DFT results

HSE06 hybrid DFT run on CHf2InZr in P4/mmm, constrained to the Hf2TiInC lattice finished: density of states within about 0.2 eV of the Fermi level = 0.395 states/eV per atom
r2SCAN+rVV10 run on gamma-AlHO2 in Cmc21 finished: highest zone-centre vibration of the computed cell = 3302 cm⁻¹
PET-OMAD-S (machine-learned potential) run on Ag3Pd5 in Cmmm, uniaxial strain ∥ [010]: +1.6% (remark: without LO-TO splitting) finished: highest zone-center phonon frequency = 211 cm⁻¹
r2SCAN meta-GGA run on MoNa2O2Te2 in C2/c (remark: without LO-TO splitting) finished: highest zone-center phonon frequency = 908 cm⁻¹